DFT results

[r2SCANh] SrScAgTe₃ [Cmcm, No. 63]: median of the optical transition energies = 4.487 eV
[ωB97X] Mg₄SeO₃ [Pm3̄m, No. 221]: median of the optical transition energies = 15.16 eV
[GW (G0W0 from HSE06)] Ga2AlIn3N6 [P1]: median of the optical transition energies = 7.819 eV
[DFT-HSE06] AgScO2 [C2/m]: median of the optical transition energies = 7.198 eV
[mTASK] GaAl₅As₆ [P4̄m2, No. 115], neutral Ga-on-Al antisite defect (site 2 of 3), calculated in a cell of 48 atoms: median of the optical transition energies = 6.021 eV
[evGW0@r2SCAN] Mg₂AgGaS₄ [Fmm2, No. 42]: median of the optical transition energies = 8.220 eV
[DFT-HSE06] AgLiCdSiSeS₃ [P1, No. 1]: median of the optical transition energies = 7.352 eV, energy of mixing ΔE_mix (reference states: AgLiCdSiS₄ and AgLiCdSiSe₄, both in space group I4̄) = 2.773 meV/atom
[TASK] NaSbSeS [P2/m, No. 10]: median of the optical transition energies = 4.435 eV
[DD-RSH-CAM] Ca₉TeSe₂C₉ [P6̄2m, No. 189]: median of the optical transition energies = 6.640 eV
[DFT-r2SCAN] Sn2PbGe2STe4 [P1]: median of the optical transition energies = 2.109 eV, energy of mixing ΔE_mix (reference states: Sn₂Ge₃STe₄ and Sn₂Pb₃STe₄, both in space group Cm) = -1.976 meV/atom
[GW (G0W0 from HSE06)] ordered Sr₀.₅Ca₀.₅Ag₂GeS₄ [P222, No. 16]: median of the optical transition energies = 6.719 eV
[DFT-HSE06] KAlSe₂ [C2/c, No. 15]: median of the optical transition energies = 7.485 eV
[DFT-r2SCAN] monoclinic Ga2S3 [Cc]: median of the optical transition energies = 6.497 eV
[DFT-PBEsol] CdO [Pm3̄n, No. 223]: median of the optical transition energies = 2.244 eV
[M06-SX] Ag₃PSe₄ [I4̄2m, No. 121]: median of the optical transition energies = 4.989 eV
[DFT-PBEsol] CdH₂F₄ [Fddd, No. 70]: median of the optical transition energies = 13.41 eV
[TPSS] In2S3 [Cc]: median of the optical transition energies = 5.496 eV
[DFT-HSE06] MgZn₂Se₂S [Cm, No. 8]: median of the optical transition energies = 7.074 eV
[LAK] TeO₂ [Pmc2₁, No. 26]: median of the optical transition energies = 7.135 eV
[B3PW91] ordered GeSe₀.₂₅Te₀.₇₅ [Pm, No. 6] (remark: doubtful): median of the optical transition energies = 2.324 eV
[evGW0@PBEsol] ScIn₃Cr₂O₁₂ [Amm2, No. 38]: median of the optical transition energies = 8.191 eV
[B3LYP] Cu4In4Se5S3 [Imm2]: median of the optical transition energies = 5.577 eV
[MN12-SX] Mg3V2O8 [R-3m]: median of the optical transition energies = 9.113 eV
[DFT-HSE06] Mg₄NbSbAs₆ [Cm, No. 8]: median of the optical transition energies = 3.559 eV
[DFT-HSE06] LaYSc₂O₈ [Cm, No. 8]: median of the optical transition energies = 10.20 eV
[DFT-r2SCAN] NaLiMg4In2Se8 [Pm]: median of the optical transition energies = 6.184 eV, energy of mixing ΔE_mix (reference states: NaMg₂InSe₄ and LiMg₂InSe₄, both in space group Ama2) = 3.866 meV/atom
[DFT-PBEsol] SrHfO₃ [P4/mbm, No. 127]: median of the optical transition energies = 8.433 eV
[DFT-PBEsol] Li₅CuO₄ [C2/m, No. 12]: median of the optical transition energies = 3.481 eV
[SCAN] ordered MgGa₂Sn₀.₅Ge₀.₅N₄ [Amm2, No. 38]: median of the optical transition energies = 7.298 eV
[DFT-r2SCAN] Sr4SnS5 [I4/m]: median of the optical transition energies = 5.047 eV
[SCAN0] BaAlSiH [P3m1, No. 156]: median of the optical transition energies = 4.296 eV
[GW (G0W0 from PBE)] ordered ZnS₀.₂₅Te₀.₅Se₀.₂₅ [Pm, No. 6]: median of the optical transition energies = 5.869 eV